DFT results

crystal; symmetry; case; theory; remark; result
HfZr3N4; #221; -; PBEsol; -; "density of electronic states g(E) within roughly 0.2 eV on either side of the Fermi level 0.322 states/eV per atom; G_VRH 164.4 GPa; Hill-averaged Young's modulus 411.0 GPa; elastic stiffness constant C11 612.0 GPa; elastic stiffness constant C12 105.4 GPa; elastic stiffness constant C44 122.2 GPa"
B11 TiAu; P4/nmm; +3.38% shear strain between [110] and [001]; r2SCAN; -; "density of electronic states g(E) within roughly 0.2 eV on either side of the Fermi level 0.493 states/eV per atom; average Fermi velocity 4.386 10⁵ m/s; strain energy per atom 5.408 meV per atom; shearing stress (τ) 3.115 GPa"
Ti6In2O; #164; -; PBEsol; -; density of electronic states g(E) within roughly 0.2 eV on either side of the Fermi level 1.109 states/eV per atom
Ta5Rh; P4/mmm; +2% biaxial strain in the (001) plane; HSE12; -; "density of electronic states g(E) within roughly 0.2 eV on either side of the Fermi level 0.620 states/eV per atom; strain energy per atom 13.63 meV per atom; average in-plane stress (σxx + σyy)/2 (tensile > 0) 6.414 GPa"
CdSiN2; #166; in the CdCN2 lattice; TASK; -; density of electronic states g(E) within roughly 0.2 eV on either side of the Fermi level 0.117 states/eV per atom
MoPd4; #166; -1.5% biaxial strain parallel to (0001); LDA; -; density of electronic states g(E) within roughly 0.2 eV on either side of the Fermi level 1.315 states/eV per atom
TaVPd2Si4; #123; -; N12; -; "density of electronic states g(E) within roughly 0.2 eV on either side of the Fermi level 0.574 states/eV per atom; elastic stiffness constant C11 207.1 GPa; elastic stiffness constant C12 214.6 GPa; elastic stiffness constant C13 189.6 GPa; elastic stiffness constant C33 245.0 GPa; elastic stiffness constant C44 35.95 GPa"
Sn3Si5; #160; -; PBEsol; -; density of electronic states g(E) within roughly 0.2 eV on either side of the Fermi level 0.032 states/eV per atom
BaRuAsO6; #149; -; PBEsol+SOC; not the ground state; "density of electronic states g(E) within roughly 0.2 eV on either side of the Fermi level 0.337 states/eV per atom; largest local magnetic moment (spin contribution) 1.702 μB; magnitude of the largest atomic orbital magnetic moment 0.051 μB"
Ba2Au; R-3m; on the lattice of Ba2Pt; LAK; -; "density of electronic states g(E) within roughly 0.2 eV on either side of the Fermi level 1.009 states/eV per atom; average Fermi velocity 3.463 10⁵ m/s"
Pt2InSn; #123; -; LAK; -; "density of electronic states g(E) within roughly 0.2 eV on either side of the Fermi level 0.318 states/eV per atom; average Fermi velocity 8.985 10⁵ m/s"
NbTiPd2Cu2Al2; #115; -; PBEsol; -; density of electronic states g(E) within roughly 0.2 eV on either side of the Fermi level 0.338 states/eV per atom
Bi2O2Te; I4/mmm; +0.8% biaxial strain in the (110) plane; MN12-L; -; density of electronic states g(E) within roughly 0.2 eV on either side of the Fermi level 0.043 states/eV per atom
LaMnFePb2; #119; -; WC; not the ground state; "density of electronic states g(E) within roughly 0.2 eV on either side of the Fermi level 1.035 states/eV per atom; spin polarization ratio near the Fermi energy -47.48 %; largest local magnetic moment (spin contribution) 3.620 μB"
Ti6PtIn; #200; -; r2SCAN; -; density of electronic states g(E) within roughly 0.2 eV on either side of the Fermi level 1.061 states/eV per atom
Co2ZnSn; #225; +1.6% biaxial strain parallel to (110); rMGGAC; doubtful: the run may have ended in a false, metastable or unconverged electronic or spin state; "density of electronic states g(E) within roughly 0.2 eV on either side of the Fermi level 0.509 states/eV per atom; average Fermi velocity 5.685 10⁵ m/s; spin polarization ratio near the Fermi energy -7.00 %; largest local magnetic moment (spin contribution) 0.758 μB"
Hf2Sn; #65; +1% biaxial strain parallel to (100); LDA; -; "density of electronic states g(E) within roughly 0.2 eV on either side of the Fermi level 0.653 states/eV per atom; strain energy per atom 1.936 meV per atom; average in-plane stress (σxx + σyy)/2 (tensile > 0) 1.357 GPa"
Zr4N3; #139; -; HSE06; -; density of electronic states g(E) within roughly 0.2 eV on either side of the Fermi level 0.370 states/eV per atom
MnRuPtAl; #216; -; r2SCAN; -; "density of electronic states g(E) within roughly 0.2 eV on either side of the Fermi level 0.546 states/eV per atom; average Fermi velocity 2.831 10⁵ m/s; spin polarization ratio near the Fermi energy 81.80 %; G_VRH 105.0 GPa; Hill-averaged Young's modulus 269.2 GPa; elastic stiffness constant C11 304.8 GPa"
ε-Fe2N-type V2C; -; -; r2SCAN; -; density of electronic states g(E) within roughly 0.2 eV on either side of the Fermi level 0.483 states/eV per atom
Zr3NiCu2Al3; #189; -; r2SCAN; -; density of electronic states g(E) within roughly 0.2 eV on either side of the Fermi level 0.466 states/eV per atom
AlLaPt; P4/nmm; -; r2SCAN+SOC; -; density of electronic states g(E) within roughly 0.2 eV on either side of the Fermi level 0.572 states/eV per atom
Ti3Zn2NiInAl2; #38; -; HSE06; -; density of electronic states g(E) within roughly 0.2 eV on either side of the Fermi level 0.309 states/eV per atom
Y2TeSe; #160; +1.5% [11-20] uniaxial strain, lateral dimensions fixed; r2SCAN+SOC; -; density of electronic states g(E) within roughly 0.2 eV on either side of the Fermi level 0.180 states/eV per atom